DFT results

Task: estimate the r2SCAN+rVV10 result for a gain peak (mostly the scissor of NH2 bonded to Hf) in the infrared difference spectrum (after less before, reacting groups only, field normal to the surface, 20 cm-1 line width) of the step N-HfCl2(NH2)* + NH3 → N-HfCl(NH2)2* + HCl (earlier: HfCl4 binds at N-H and loses Cl as HCl, then NH3 replaces the grafted group's Cl with NH2, releasing HCl) on β-Si3N4(0001) functionalized with NH2 at 6.0/nm² and NH at 6.0/nm² (1.5 nm² cell) (remark: not checked against measurements; the product may have lower forms).
Answer: IR intensity gained per cell (single-line equivalent at equal height) 28 km/mol

Task: estimate the r2SCAN+rVV10 result for a gain peak (mostly the symmetric C-H stretch of CH3 bonded to C) in the infrared difference spectrum (after less before, reacting groups only, field normal to the surface, 20 cm-1 line width) of the step Ru(dmbd)(CO)3 → Ru(dmbd)(CO)2* + CO* (dmbd = 2,3-dimethylbutadiene) on W(110) with no preadsorbed species (1.1 nm² cell) (remark: not checked against measurements; the product may have lower forms).
Answer: IR intensity gained per cell (single-line equivalent at equal height) 2.8 km/mol

Q: What does r2SCAN+rVV10 give for a gain peak (mostly the umbrella of CH3 bonded to C) in the infrared difference spectrum (after less before, reacting groups only, field normal to the surface, 20 cm-1 line width) of the step ZnEt2 → ZnEt* + Et* on (2×2)-O/Ru(0001), 0.25 ML in hcp hollow sites (1.0 nm² cell) (remark: not checked against measurements; the product may have lower forms)?
A: The IR intensity gained per cell (single-line equivalent at equal height) is 3.1 km/mol.

Q: What does r2SCAN+rVV10 give for a gain peak (mostly the O-H stretch of weakly hydrogen-bonded OH bonded to Si; the lower in wavenumber of 2 such) in the infrared difference spectrum (after less before, reacting groups only, field normal to the surface, 20 cm-1 line width) of the step O-H* + MoCl5 → O-MoCl4* + HCl on α-cristobalite SiO2(101) surface with 4.9 single silanol groups per nm² (1.6 nm² cell) (remark: not checked against measurements; the product may have lower forms)?
A: The IR intensity gained per cell (single-line equivalent at equal height) is 150 km/mol.

Q: What does r2SCAN+rVV10 give for a gain peak (mostly the umbrella of CH3 bonded to Si) in the infrared difference spectrum (after less before, reacting groups only, field normal to the surface, 20 cm-1 line width) of the step Si-H* + SiMe3(NMe2) → Si-SiMe3* + HNMe2 on Si(111):H with one H on every atop site (1.2 nm² cell) (remark: not checked against measurements; the product may have lower forms)?
A: The IR intensity gained per cell (single-line equivalent at equal height) is 3.1 km/mol.